* WPd2 (Immm), +1% biaxial strain in the (001) plane: r²SCAN-L cell volume per atom 15.3 Å^3/atom
* Ti2C (P42/mnm): PBEsol cell volume per atom 12.9 Å^3/atom
* C5Bi4 (R3c): r²SCAN+D3(BJ) cell volume per atom 18.5 Å^3/atom
* Sn₂Na₅ (R-3m): HSE06 cell volume per atom 27.3 Å^3/atom
* WAg₃O₃F₃ (R3): HSE06 cell volume per atom 14.9 Å^3/atom
* BiLaBa₂O₆ (Fm-3m): B1WC cell volume per atom 16.8 Å^3/atom
* Ag2CdSnS4 (Pm), +1.5% uniaxial strain along [100]: r²SCAN cell volume per atom 24.9 Å^3/atom
* GaCu₂CaGe (I4mm): r²SCAN+D3(BJ) cell volume per atom 17.0 Å^3/atom